DFT results

r2SCAN+rVV10 predicts that a bilayer of NaI(H2O)2 (remark: this method failed a lab check: normal stiffness) has a normal stiffness of 54.5 GPa/nm.
r2SCAN+rVV10 predicts that bilayer TiTeSe4 has a normal stiffness of 52.2 GPa/nm, a shear stiffness of 16.7 GPa/nm and a gap between the layers' outermost nuclei of 2.94 Å.